Calculated properties

monoclinic P21/c Hf₀.₂₅Zr₀.₇₅O₂ with 6.25% cation-site Gd doping and 1.56% of O sites vacant for charge compensation, fully relaxed, single Zr₂₃Hf₇Gd₂O₆₃ SQS / HSE06 (remark: not checked against measurements) / mean high-frequency relative permittivity 4.39
HZO in No. 7, F_O–Sc_Hf complex, polar orthorhombic phase, Hf and Zr in alternate (001) planes, charge -2, on the O site with 2 Zr at 2.04 to 2.16 Å and 1 Hf at 2.13 Å, atom: Zr with 6 O at 2.10 to 2.24 Å and 1 F at 2.20 Å, 2.2 Å from the defect / HSE06 ΔSCF on r2SCAN geometries (remark: such values missed their lab check, which had only other elements) / Zr 3d core-level shift (CLS) referenced to the ideal bulk crystal -2.24 eV
decomposition of surface-bound (CH₃)₂NNH₂ to surface-bound CH₃N(CH₂)NH₂ and H on Mo(110) with 1.7 coadsorbed C₆H₆ per nm², in-plane cell area 1.75 nm² / harmonic transition-state theory on rev-vdW-DF2 (remark: this method missed its lab check on clean surfaces' barriers; any barrier to entering the layer is left out; may be too fast, as any rise to the separated fragments isn't counted) / log10 of the probability of reaction per impinging gas molecule at 300 °C, provided the layer does not block it 0.0
reaction Ti(N(CH3)2)3(Cp)* + H* → Ti(N(CH3)2)2(Cp)* + HN(CH3)2* on Si/Ti-terminated C54-TiSi2(131) (axes a < b < c) / harmonic transition-state theory on RPBE//rev-vdW-DF2 (remark: an adsorbate's ring lies on the surface, and has nearly left its metal; only an estimate, as no saddle converged) / common logarithm of the rate constant of the forward reaction in s⁻¹ per site, at 200 °C and unit coverages 0.2 / common logarithm of the rate constant of the forward reaction in s⁻¹ per site, at 300 °C and unit coverages 2.4 / common logarithm of the rate constant of the forward reaction in s⁻¹ per site, at 400 °C and unit coverages 3.9
magnesium oxide in No. 225, Li_Mg–Ti_Mg complex, most stable geometry for each charge state / r²SCAN (remark: not checked against measurements) / (+1/0) level relative to the valence band maximum 3.05 eV / ∂(ε(+1/0) − E_VBM)/∂P 3 meV/GPa / ∂(E_CBM − ε(+1/0))/∂P 58 meV/GPa
amorphous HfO₂ with 2 F substituted for each O at 0.8 per nm², from the bare surface, recoil ejection of F from the surface, F sitting 0.57 Å below the top atom, 2-fold coordinated to substrate Hf, kicked straight out along the normal, lateral cell area 1.19 nm², 0 K / PBEsol on r2SCAN geometries (remark: not checked against measurements; a learned potential made the glass) / unrelaxed binding energy of F (cost of removal as a neutral atom, all atoms fixed) 7.71 eV
Ru(0001) surface with a 1/4 ML p(2×2) oxygen adlayer in hcp hollow sites, Cl atom (bonded to Ta, and to 2 Ru of the surface) of intact adsorbed TaCl5, 0.99 nm⁻² coverage / PBEsol ΔSCF on r2SCAN+rVV10 geometries (remark: not checked against measurements) / ΔEB(Cl 2p3/2) + Φ(adsorbate-free surface), relative to the average over 5 Cl bonded to Ta in gaseous TaCl₅ -1.71 eV
α-quartz silica, Ga_Si–Naᵢ complex, charge +1, spin 1/2, about C1 symmetry, nucleus: Ga with 4 O at 1.75 to 1.97 Å, part of the defect, 1.97 Å from the atom with the most spin / PBEsol on HSE06 geometries (remark: HSE06, which gave the structure, may spread the hole too far; the isotropic part lacks core polarization) / isotropic hyperfine parameter a(⁶⁹Ga) -54.5 MHz / ⁶⁹Ga anisotropic hyperfine parameter b (A∥ = a + 2b) -0.97 MHz
GaMe3 adsorbed on fluorinated α-Al2O3(0001), with 5.1 terminal F and 5.1 bridging F per nm², coverage 0.73 per nm², reacted: split into GaC2H6 (on F) and CH3 (on Al), 1 Ga-C bond opened / rev-vdW-DF2//r2SCAN+rVV10 (remark: not checked against measurements; other products may be lower) / ΔE_ads, reactive, from the gas phase (exothermic < 0) -1.64 eV
otherwise hydrogen-covered germanium (001)-(2×1) surface, reaction Si2Cl6(g) → SiCl3* + SiCl3* (dissociative adsorption) at the two atoms of one dimer (bare Ge and bare Ge), A = 2.56 nm² per surface cell / r2SCAN+rVV10 (remark: not checked against measurements; other bonds change too) / reaction energy from separated reactants to product -2.42 eV
amorphous InGaZnO₄ with 6.9 OH/nm², band of the Zn-O stretch of O bonded to Ga and Zn (mixed with the Ga-O stretch of O bonded to Ga and Zn; one mode per cell) at the reacting site after the step O-H* + O-ZnEt* → (O)2Zn* + C2H6 (earlier: ZnEt2 binds at O-H and loses Et as C2H6), in-plane cell area of 1.2 nm² / rev-vdW-DF2 (remark: such values missed their lab check in r2SCAN+rVV10; one small patch, and a learned potential made the glass; the product may have lower forms) / harm. freq. 622 cm⁻¹
clean Si(001)-(2×1) surface, band of the bend of SiH bonded to three Si (2 modes per cell) at the reacting site after the step SnH4(g) → SnH3* + H* (at neighbouring atoms of two dimers in one row (bare Si and bare Ge)), in-plane cell area of 2.4 nm² / r2SCAN+rVV10 (remark: the product may have lower forms) / minimum harmonic wavenumber among the band's modes 593 cm⁻¹ / ω_harm (highest mode of the band) 608 cm⁻¹